According to r2SCAN+rVV10, tetragonal AgBi2O2Br3 in I4/mmm has a bulk elastic modulus of 51 GPa.
At the r2SCAN+U level, tetragonal VOF in P4_12_12 shows a magnetic moment per atom of 0.67 μB per atom.
According to r2SCAN+U, monoclinic Li3FeF6 in C2 has a theoretical band gap Eg of 4.00 eV.
According to PBE, hexagonal LiAlSn in P6_3mc has a formation energy of -0.17 eV/atom.